Mg4AuAl (I422) | DFT-LDA | formation energy -0.24 eV per atom
SrAg5 (F-43m) | mBEEF | formation energy -0.19 eV per atom
Pd2Si (P4/nmm) | HSE06 hybrid DFT (remark: doubtful: it includes the strain energy of another functional's geometry) | formation energy -0.80 eV per atom; vs measured: Pd2Si (P-62m): formation enthalpy -240.2 kJ/mol, or -0.8297 eV/atom
FePtO3 (R-3) | vdW-DF2 (remark: not the ground state; doubtful: it includes the strain energy of another functional's geometry) | formation energy -0.95 eV per atom
CdHg3ZnS5 (R3m) | r²SCAN+rVV10 | formation energy -0.50 eV per atom
TiTaMg2 (P4/mmm) | MACE-MPA-0 (machine-learned potential) | formation energy 0.27 eV per atom
AuInTe2 (P1) | r²SCAN+SOC | formation energy -0.26 eV per atom
Ge2BiSbTe5 (Cm) | r2SCAN meta-GGA | formation energy -0.07 eV per atom
ThIn2F6 (P-62m) | DFT (PBEsol) | formation energy -2.98 eV per atom
BaCu (R-3m) | MS1 (remark: doubtful: it includes the strain energy of another functional's geometry) | formation energy -0.05 eV per atom
BaRhIrGa2 (I-4m2) | DFT-LDA | formation energy -0.58 eV per atom
LiMgPtAs (F-43m) | r2SCAN meta-GGA | formation energy -0.64 eV per atom
Zn2HgSbI3 (Pm) | r²SCAN+SOC | formation energy -0.50 eV per atom
Cd2SiS4 (I-42m) | MACE-MPA-0+D3(BJ) (machine-learned potential) | formation energy -0.72 eV per atom
CaYPtGa (Amm2) | PET-OMAD-S (machine-learned potential) | formation energy -0.81 eV per atom
CdMg3Se3Te (R3m) | DFT (PBEsol) | formation energy -0.95 eV per atom
MgZr2Al (P4/mmm) | DFT (PBEsol) | formation energy -0.23 eV per atom
Cs2LiAlCl6 (P-3m1) | r²SCAN-L | formation energy -2.05 eV per atom
Zr3HfCN3 (P4mm) | r²SCAN+SOC | formation energy -1.74 eV per atom
Ba2IrZnO6 (Fm-3m) | DFT-LDA (remark: not the ground state; doubtful) | formation energy -2.27 eV per atom
Sc3Ni2Ga (P4/mmm) | r2SCAN meta-GGA | formation energy -0.55 eV per atom
Ba2Ca2P2O (I4/mmm) | MACE-MPA-0 (machine-learned potential) | formation energy -1.70 eV per atom
ordered VSi0.5Ge0.5 (P2_1) | r2SCAN meta-GGA | formation energy -0.35 eV per atom
CsK2Na2H5 (C2/m) | DFT (PBEsol) | formation energy -0.16 eV per atom